{"compound": "MoSi₂", "space_group": "I4/mmm, tetragonal", "system": "Fe diffusing by the vacancy mechanism, Mo-substitutional, in a pair with V_Mo, rich limits at Δμi = 0 or zero vacancy formation energy, whichever is reached first, without other compounds", "method": "optB86b-vdW on r2SCAN geometries", "remark": "the same calculation in r2SCAN missed its lab check; may not be converged with the cell's size; an upper bound; diffusion in real samples may be far faster", "diffusion activation energy at the equilibrium vacancy concentration under Mo-rich conditions [eV]": 9.32, "diffusion activation energy at the equilibrium vacancy concentration under Si-rich conditions [eV]": 7.94}
{"compound": "Sc(Me-amd)Cp2 adsorbed on Al/Sc-terminated Al3Sc(111) precovered with 10.3 Sc per nm²", "system": "2.03 nm² cell, Me-amd: N,N'-dimethylacetamidinate", "method": "RPBE//rev-vdW-DF2", "remark": "the same calculation in rev-vdW-DF2 missed its lab check on clean surfaces; the program warned about an electronic state; an adsorbate's ring lies on the surface, and has nearly left its metal; an adsorbed state may be short-lived; it may split as it lands; it binds differently on the clean surface", "adsorption energy relative to that on the clean surface (positive = destabilized) [eV]": -1.42}
{"compound": "HfSiO4", "space_group": "I41/amd", "system": "La on Hf's site next to La on Hf's site, charge -1, spin 1/2, about C2h symmetry, nucleus: O with 1 Si at 1.61 Å and 2 La at 2.33 to 2.38 Å, with the most spin, mean of 2 alike", "method": "PBEsol on HSE06 geometries", "remark": "the sign means little, as η is near 1", "electric quadrupole interaction constant eQV_zz/h of O-17 [MHz]": -2.65}
{"compound": "Rh thermal ALD process [RhCl(CO)₂]2/Si₂H₆ on Rh(100)", "system": "doses: 10 Pa for 2 s then 100 Pa for 10 s, with 5 s purges", "method": "a mean-field microkinetic model on r2SCAN+rVV10//rev-vdW-DF2 (worse than guessing on published processes)", "remark": "this model missed its lab check; the model has no sink for the precursor's carbon, so any that stays limits growth; some by-products' volatility is assumed; unlimited, CVD-like growth from an endless supply of gas", "net growth per cycle of rhodium at a deposition temperature of 300 °C [atoms/nm²]": 38, "net growth per cycle of rhodium at a deposition temperature of 400 °C [atoms/nm²]": 170}
{"compound": "reaction Co(EtCp)2* → Co(EtCp)* + (EtCp)* on Si-terminated CoSi2(111) precovered with 5.4 Cl per nm²", "system": "slab area 1.49 × 10⁻¹⁴ cm² per cell", "method": "harmonic transition-state theory on r2SCAN+rVV10//rev-vdW-DF2", "remark": "the same calculation in rev-vdW-DF2 missed its lab check on clean surfaces' barriers; includes a transfer of charge that depends on the cell, and is probably overstated; the saddle has no imaginary mode on a rigid slab; DFT didn't follow the whole path; the saddle is mainly another motion than the bond's breaking; may be too fast, as any rise to the separated fragments isn't counted", "log10 kf(200 °C) in s⁻¹": -8.4, "log10 kf(300 °C) in s⁻¹": -4.9, "log10 kf(400 °C) in s⁻¹": -2.4}
{"compound": "W(CO)₆ adsorbed on an amorphous HfO₂ surface carrying 6.7 F per nm²", "system": "molecular adsorbate, areal density 0.84 nm⁻²", "method": "HSE06-D3//r2SCAN+rVV10", "remark": "not checked against measurements; one small patch, and a learned potential made the glass; the surface is metastable, as it has a lower form", "E_slab+ads − E_slab − E_ads,free [eV]": -1.03}
{"compound": "intermediate for Si-O bond breaking in aqueous H₃PO₄ etching of SiO₂ (cluster model Si(OH)₃-OSi(OH)₃)", "system": "4 further explicit waters, etchant at 1 mol/L, associative path; at this point: adduct", "method": "ωB97M-V/SMD//B3LYP-D4", "Wiberg bond index of the Si–O bond to the leaving group": 0.67, "IAO partial charge of the central Si [e]": 1.89, "intrinsic atomic orbital (IAO) charge of the departing oxygen [e]": -1.03}
{"compound": "zinc-blende InP", "system": "Be-Mg pair (Be_In–Mg_In), charge 0, Cs symmetry, local vibrational mode: the 9th highest of 11 found about its light atoms, mostly of atoms other than the defect's Be and Mg, in a phonon gap", "method": "r2SCAN meta-GGA", "remark": "its lab check passed, but had no case like this; the defect has a further local mode, which wasn't calculated; further local modes may be missing", "harm. freq. [cm-1]": 213}
{"compound": "rock-salt MgO", "system": "interstitial Sn atom, minimum-energy geometry along the jump path", "method": "r2SCAN meta-GGA", "remark": "not checked against measurements", "lowest principal value of the elastic dipole tensor for q = +4, EF = E_VBM (positive = expansive) [eV]": 38.1, "middle principal elastic dipole moment at charge +4, Fermi level at VBM (sign convention: positive expands the crystal) [eV]": 38.2, "largest principal value of the elastic dipole tensor in charge state +4 with the Fermi level at the VBM (positive for lattice expansion) [eV]": 40.5}
{"compound": "C on O's site near the interface of amorphous Al2O3 on amorphous InGa3Zn2O8", "system": "5.9 Å into the amorphous InGa3Zn2O8 from interface 1", "method": "r2SCAN meta-GGA", "remark": "one site in one model; shallow levels aren't counted; includes a wider rearrangement of the stack", "stable charge state across the a-InGa₃Zn₂O₈ band gap [e]": 6}
{"compound": "H loss from CH₃CH₂CH₂CH₃* to give CH₃CH₂CH₂CH₂* and H* on the Si-terminated (210) facet of HfSi (axis convention b < c < a)", "method": "harmonic transition-state theory on r2SCAN+rVV10//rev-vdW-DF2", "remark": "the same calculation in rev-vdW-DF2 missed its lab check on barriers", "log10 kf(200 °C) in s⁻¹": 2.3, "log10 kf(300 °C) in s⁻¹": 4.0, "log10 kf(400 °C) in s⁻¹": 5.2, "300 °C reverse rate constant per site at unit coverages, log10(k/s⁻¹)": 9.0, "log10 of the reactive uptake coefficient per gas-surface collision at T = 300 °C": -7.0}
{"compound": "N vacancy plus H close to the interface between Si₃N₄ and a polar face of Al₀.₂₅Ga₀.₇₅N", "system": "d = 1.2 Å into a-Si₃N₄ from the metal-polar (0001) Al₀.₂₅Ga₀.₇₅N interface (#1)", "method": "r2SCAN meta-GGA", "remark": "one site in one model; shallow levels aren't counted; the passivant doesn't stay bonded at the defect; its depth differs with its charge", "stable charge state q at EF = EV (Al₀.₂₅Ga₀.₇₅N) [e]": 4, "stable charge state at the CBM of Al₀.₂₅Ga₀.₇₅N [e]": 0.00}